YGa2Sb (space group P4/mmm)
functional: DFT-r2SCAN
Im ε$_{inter}$ at ħω = 0.5 eV: 112
Im ε$_{inter}$ at ħω = 0.75 eV: 91
Im ε$_{inter}$ at ħω = 1 eV: 60
Im ε$_{inter}$ at ħω = 1.25 eV: 44
Im ε$_{inter}$ at ħω = 1.5 eV: 41
Im ε$_{inter}$ at ħω = 2 eV: 30

Sr$_{2}$Au$_{12}$Zn$_{5}$ (space group R$\bar{3}$m)
functional: DFT-r2SCAN
Im ε$_{inter}$ at ħω = 3 eV: 5.1
Im ε$_{inter}$ at ħω = 5 eV: 5.1